First-principles data

| Crystal | Symmetry | System | Theory | Remark | Result |
|---|---|---|---|---|---|
| D022 NbAl3 | - | - | rev-vdW-DF2 | - | nearest-neighbour Al-Al distance 2.716 Å; minimum Al-Nb distance 2.716 Å |
| a-HfO2 (6.7 OH/nm²) | - | reaction OH* + EtSH → SEt* + H2O (EtSH = ethanethiol), 1.19 nm² slab cell, gas phase at 10 Pa | transition-state theory on ωB97M-V//r2SCAN+rVV10 | r2SCAN+rVV10 missed its lab check on sticking probabilities; an approximate top, which may be no true saddle; one patch of a glass that a learned potential made | log10 of net reaction events per site per second at 150 °C, disregarding competing reactions 1.6; log10 of net reaction events per site per second at 250 °C, disregarding competing reactions 2.0; log10 of net reaction events per site per second at 350 °C, disregarding competing reactions 2.1; log10 of net reaction events per site per second at 450 °C, disregarding competing reactions 2.1 |
| γ-TiAl(110) slab with one F-for-Al substitution 5.5 Å from its Al-terminated surface | - | F ends up off the lattice site after optimization, indexed with 4 atoms per unit cell | BEEF-vdW on rescaled rev-vdW-DF2 geometries | the same calculation in rev-vdW-DF2 missed its lab check on pure metals | substitution energy of F for Al (F referenced to gas-phase HF minus ½ H2, Al to solid Al) 1.83 eV |
| SiCl adsorbed on Mo(321) | - | - | optB88-vdW//rev-vdW-DF2 | the same calculation in rev-vdW-DF2 missed its lab check; some starts fell apart, so it may be short-lived | formation energy taking SiH4(g), HCl(g) and H2(g) as reference states -2.71 eV |
| amorphous indium gallium zinc oxide with an atomic ratio of In:Ga:Zn = 2:1:2 | - | In atom (with a share of the trapped electrons; neighbours O at 2.09, 2.15, 2.26 and 2.35 Å; nearest metal In at 2.81 Å; 2.55 Å from the defect) at interstitial H (charge -1; as a hydroxyl; nearest metals Zn at 2.3 Å, Zn at 2.4 Å, In at 2.5 Å, In at 2.7 Å and In at 3.3 Å) | r2SCAN | a learned potential made the glass; metals trap two of the electrons, and in HSE06 such forms are almost never as stable as charge +1; includes a lasting rearrangement of the glass | defect-induced increase in the s-electron population of the atom's sphere 0.11 |
| CuAl2 | I4/mcm | Al_i | PBEsol + transition-state theory with r2SCAN vibrations | the same calculation in r2SCAN missed its lab check on diffusion in compounds; its lowest form is Al on Cu's site plus Cu interstitial | log10 D_defect (cm²/s) at 300 °C, in-plane (⊥ c) -9.7 |
| gaseous RuCpH(CO)2 | - | name: dicarbonyl(cyclopentadienyl)hydridoruthenium | PBE0-D3(BJ)//ωB97X-D3(BJ) | not checked against measurements; the ion is at best metastable | E(neutral) − E(anion) at the anion's equilibrium geometry 1.10 eV |
| o-HfO2(100)/a-SiO2 heterostructure | - | O atom (bonded to 3 Hf at 2.03 to 2.16 Å; 5.7 Å into the orthorhombic HfO2 from the interface) in a stack | HSE06 | one small model of the interface | ground-state IAO charge of O -0.79 e |
| dried a-SiO2 substrate with strained Si exposed at the surface and free OH at 1.4 groups/nm² | - | reaction BCl3 → BCl2* + Cl* (opening one of the surface's Si-O bonds), 1.45 nm² supercell | ωB97M-V//r2SCAN+rVV10 with a CCSD(T) cluster correction | not checked against measurements; one patch of a glass that a learned potential made; the slab has a lower form | reaction energy before product desorption, relative to the separated reactants -1.80 eV |
| amorphous indium gallium zinc oxide with an atomic ratio of In:Ga:Zn = 1:1:4 | - | In atom (bonded to 6 O at 2.15 to 2.63 Å), undefected host, quenched structure no. 2 | r2SCAN | such values missed their lab check, which had only other elements; a learned potential made the glass | nuclear quadrupole interaction constant C_Q(¹¹⁵In) 58 MHz; EFG asymmetry parameter η 0.16 |
| HfZrO4 | Pc | H_i–V_O pair, ordered alloy, lowest-energy configuration for each charge state | HSE06 | not checked against measurements | change in charged-state formation energy at E_F = VBM, q = -1, hydrostatic ΔV/V = -1.5% 15 meV; change in charged-state formation energy at E_F = VBM, q = -1, hydrostatic ΔV/V = +1.5% -13 meV; E_form(ε_biax = -2%) − E_form(ε_biax = 0), (001) plane, q = -1, E_F = E_V 52 meV; E_form(ε_biax = +2%) − E_form(ε_biax = 0), (001) plane, q = -1, E_F = E_V -104 meV; formation energy relative to the unstrained crystal at -1% strain under [100] uniaxial stress, charge -1, Fermi energy at the valence band edge -14 meV; formation energy relative to the unstrained crystal at +1% strain under [100] uniaxial stress, charge -1, Fermi energy at the valence band edge 3 meV |
| amorphous Si3N4 with 4.3×10¹⁴ cm⁻² NH2 and 4.3×10¹⁴ cm⁻² NH | - | reaction N-H* + Ru(tmm)(CO)3 → N-Ru(CO)3(tmm·H)* (Ru(tmm)(CO)3 = tricarbonyl(trimethylenemethane)ruthenium) at a full inhibitor layer of benzenethiol (bound by PhSH + NH2* → C6H5S* + NH3; 3.4 per nm²), 1.16 nm² supercell | optB88-vdW//r2SCAN+rVV10 | not checked against measurements; from a constrained structure, not a true saddle; its edge-sharing tetrahedra may be unusually reactive; one patch of a glass that a learned potential made; the slab has a lower form | ΔE_TS (vs. separated reactants) 3.26 eV; activation barrier from the adsorbed state 3.90 eV; transition-state destabilization by the inhibitor (positive if raised), inhibited minus uninhibited surface at their respective best sites 3.13 eV |
| Ru(0001)-(2×2) with 0.25 ML of O in hcp sites | - | C atom (bonded to 3 H and C; one of 2 alike) of intact adsorbed Ru(EtCp)2, coverage 0.99 × 10¹⁴ cm⁻² | r2SCAN+rVV10 | - | d_C-H 1.09 Å; C-C bond distance 1.53 Å; height above the topmost non-hydrogen atom of the adsorbate-free surface 3.2 Å |
| Zn-decorated Σ3(112)/[1-10] STGB in fcc-Cu | - | substitutional solute on the Cu site, 1.6 atoms nm⁻² | r2SCAN | - | shortest Zn–Cu interatomic distance 2.52 Å; Bader charge of the Zn solute 0.26 e; change in grain boundary normal expansion with respect to the clean boundary 0.03 Å |
| gas-phase reaction Sn(OMe)4 + HF → SnF(OMe)3 + MeOH | - | - | ωB97M-V//PBE0-D3(BJ) | not checked against measurements | ΔH(298 K) of reaction -33.8 kJ/mol; ΔG_r at 298 K and 1 bar -41 kJ/mol; ΔG_r at 500 K and 1 bar -48 kJ/mol; ΔG_r at 700 K and 1 bar -54 kJ/mol |
| gaseous BMe(NH2) | - | name: amido(methyl)boron | r2SCAN-D4//ωB97X-D3(BJ) | not checked against measurements; more diffuse functions might bind the anion more | AEA -0.17 eV; E(neutral) − E(anion) at the anion's equilibrium geometry 0.02 eV |
| gas-phase reaction CoCl2(tmeda) + HF → CoFCl(tmeda) + HCl | - | tmeda: tetramethylethylenediamine | ωB97M(2)//PBE0-D3(BJ) | not checked against measurements | ΔH(298 K) of reaction 51.4 kJ/mol |
| monoclinic (P21/c) Hf0.5Zr0.5O2 with Ca on 3.12% of the cation sites and compensating vacancies on 1.56% of the O sites | - | clamped to the polar phase's (001) plane at +3% biaxial strain, in its own lowest orientation, one quasi-random Zr16Hf15CaO63 cell | HSE06 on r2SCAN+rVV10 geometries | not checked against measurements | calculated E_gap (counting any defect levels) 5.36 eV |
| B4 ZnO | - | Mg_Zn, charge state 0, 1×10²⁰ defects per cm³ | HSE06 (partly with r2SCAN force constants) + T-matrix and Boltzmann transport | the same calculation in r2SCAN missed its lab check; the longest shear waves are probably too slow | mean inverse phonon lifetime at 0.5 THz from defect-induced force-constant changes alone 0.0010 ns⁻¹; mean inverse phonon lifetime at 1 THz from defect-induced force-constant changes alone 0.010 ns⁻¹ |
| interstitial O in amorphous In-Ga-Zn oxide (In:Ga:Zn = 1:4:1) | - | at a site where it rests at charge 0 as a peroxide ion, with O bonded to Ga at 1.91 Å, Zn at 1.94 Å, and O bonded to Ga at 1.86 Å, In at 2.26 Å | DD-PBE0 | a learned potential made the glass; not checked against measurements, and a related check on crystals missed; one site in one model; includes a lasting rearrangement of the glass | transition level ε(0/2-) measured down from the CBM 1.72 eV; transition level ε(0/2-) measured from the VBM 2.41 eV |
| AbBcA BaCcB-stacked α-In2Se3 bilayer with the fourfold-coordinated sides facing outward | - | biaxial strain of +1%, stacking sequence read from the bottom up, capital letters denote anions | optB86b-vdW | not checked against measurements | electrostatic potential difference (vacuum above minus vacuum below) 31.4 mV; rigid-layer shear mode frequency 13.4 1/cm; rigid-layer compressional mode frequency 22.2 1/cm; interlayer electrostatic potential difference (top minus bottom, averaged over each layer's atoms) 32.1 mV |
| InGaZnO4 (amorphous) | - | Ga atom (neighbours O at 1.83, 1.83, 1.86 and 1.89 Å; nearest metal Zn at 2.92 Å; 4.07 Å from the defect) at interstitial H (charge 0; as H on metal; nearest metals Zn at 1.8 Å, Zn at 2.7 Å, Ga at 3.0 Å, Ga at 3.3 Å and Ga at 3.3 Å) | r2SCAN | a learned potential made the glass; this form is never the stable one in HSE06 | s-channel spin population in the atom's projector augmented-wave sphere 0.000 electrons; l = 1 projected spin population in the atom's PAW augmentation sphere 0.003 electrons; net spin of d character in the atom's projector augmented-wave sphere 0.003 electrons |
| the gas-phase silylation Cu(acac)2 + Si2H6 → Cu(SiH3)(acac) + SiH3OC(CH3)(CHC(CH3)(O)) | - | acac: acetylacetonate | ωB97X-D3(BJ) | - | d(Cu–Si) of the new bond in the first product 2.30 Å; MBO of the newly formed Cu–Si bond in product 1 0.93; Hirshfeld stockholder charge on the first product's copper atom 0.48 e |
| model native oxide of Cu: Cu2O(100), bridging OH coverage 5.6 per nm² | - | reaction [C2H3O2]* + MoCl5 → Cl* + [C2H3O2]MoCl4* at a full inhibitor layer of acetic acid (bound by AcOH + OH* → C2H3O2* + H2O; 5.6 per nm²), less one molecule per cell,, 1.43 nm² supercell | HSE06-D3(BJ)//r2SCAN+rVV10 | not checked against measurements; in the adsorbed product the ligand only bridges to the surface | reaction energy before product desorption, relative to the separated reactants -1.83 eV |
| the gas-phase dissociative ionization e⁻ + PbS2 → PbS⁺ + S + 2 e⁻ | - | - | PBE0-D3(BJ)//ωB97X-D3(BJ) | not checked against measurements | thermodynamic threshold energy at 0 K 10.60 eV |
| dissociation of Fe(C2H4)(CO)4⁺ into Fe(C2H4)(CO)3 and CO⁺ in the gas phase | - | - | ωB97M-V//ωB97X-D3(BJ) | not checked against measurements; the double hybrid and the other functionals disagree; a ground state's spin is unsure | dissociation energy at 0 K 8.35 eV |
| Nb_3 cluster on monolayer MoS2 | - | lowest-energy geometry found, no chemical reaction with the support | r2SCAN+rVV10 | this method missed its lab check; rests on an intact structure that is metastable against reacting with the surface | average adatom–adatom binding energy per atom of the cluster, isolated-adatom reference (positive = attractive) 1.51 eV; energy cost of splitting off one atom as an isolated adatom 2.73 eV; energy per atom above the bulk-metal reference 2.62 eV; E_b/n relative to isolated gas-phase atoms (positive = bound) 4.14 eV |
| an O vacancy near the interface of SiO2 on Si(001) (model 2) | - | 0.3 Å into the amorphous SiO2 from interface 1, total charge +1, reaction: among the atoms of Si-H-Si, a step that breaks Si-H and forms Si-Si and O-H | HSE06 | one path at one site in one model; not checked against measurements | ΔE_rxn 0.90 eV |
| Si(100)-(2×1), with one H on each dimer atom | - | etch step (*Ge)(*Si)(*SiH)SiH + H(g) → (*Ge)(*Si)SiH2 + *SiH• (H• breaking the Si-Si dimer bond; Ge in place of one of the site's Si neighbours), 1.18 nm² cell | r2SCAN+rVV10 | - | bond length of the newly formed Si–H bond in the product state 1.49 Å |
| formation of SiI3* and Me-amd* from SiI3N(C(CH3)(NCH3))(CH3)* on the Ni-terminated (100) facet of δ-Ni2Si (indexed with b < a < c) | - | Me-amd: N,N'-dimethylacetamidinate | rev-vdW-DF2 | this method missed its lab check; a lower, chelated state may have been missed; the path may rise further; only an estimate, as no saddle converged; further bonds break past the saddle | activation barrier relative to the adsorbed reactant 0.10 eV |
| Ga–As bond cleavage in Ga(OH)2(H2O)-AsH2 (a cluster model of GaAs) by H2SO4 in aqueous solution | - | 1 M pre-complexed etchant, +3 explicit H2O, new metal-ligand bond forms first | B3LYP-D4/C-PCM | this method missed its lab check; the metal has fewer neighbors than in many solids, so may react far more easily than its film; the metal may hold too few waters; ωB97M-V's barriers on metals are below measured ones | free-energy increase ΔG at 25 °C between the two states identified by ωB97M-V as setting the barrier 73.1 kJ/mol |
| amorphous GaZnO_x (Ga/Zn = 1/5) | - | O atom (bonded to 4 Zn; 3.31 Å from the defect) at an O vacancy holding two H (charge +2; as one H on metal and a hydroxyl; the missing O was bonded to 4 Zn; nearest metals Zn at 2.1 Å, Zn at 2.2 Å, Zn at 2.3 Å, Zn at 2.8 Å and Zn at 3.7 Å) | r2SCAN | such values missed their lab check; a learned potential made the glass | NQCC C_Q for ¹⁷O 1.94 MHz; EFG asymmetry parameter η 0.66 |